First-principles data

Mg migration along the Σ5 (310)[001] symmetric tilt grain boundary in fcc Rh
functional: PBEsol
remark: the same calculation in r2SCAN missed its lab check
migration barrier of the pair of substitutional Mg and a vacancy on Rh sites (along [1-30]): 1.60 eV
migration barrier of the Mg interstitial or interstitialcy (along [1-30]): 0.99 eV